[r2SCAN+rVV10] triclinic Mg₂MoSe₃ (space group #1): calculated band gap = 0.62 eV
[r2SCAN+U] monoclinic Gd₂Ni₂O₅ (space group #11): formation energy = -2.60 eV per atom